rev-vdW-DF2 gives the band of the antisymmetric N-H stretch of NH2 bonded to Si (2 modes per cell) at the reacting site after the step N-H* + HfCl4 → N-HfCl3* + HCl on β-Si3N4(10-10) with 4.5 NH2/nm² and 4.5 NH/nm² (A_cell = 1.3 nm²) (remark: the product may have lower forms) a bond length averaged over the stretching bonds of 1.020 Å.